First-principles data

[r²SCAN+U] MgFeSb4O12 (space group Cmmm): rigidity modulus = 103 GPa, tensile modulus = 261 GPa